First-principles data

PBEsol ΔSCF on r2SCAN+rVV10 geometries run on hydroxylated (0001) surface of wurtzite ZnO with 5.6 bridging OH groups per nm², surface Zn atom (bonded to 5 O; 1.1 Å below the adsorbate-free surface's top heavy atom) beside intact adsorbed N2H4, coverage = 0.92/nm2 (remark: the slab has an unscreened polarization field; the slab's own field lowers the top's lines by roughly 0.2 eV against the substrate's; its calibration, in a metal, may not carry over; a bond of the surface opens) finished: binding energy E_b of the zinc 2p3/2 level with respect to the vacuum level of the surface without adsorbates (calibrated to one measured line) = 1024.17 eV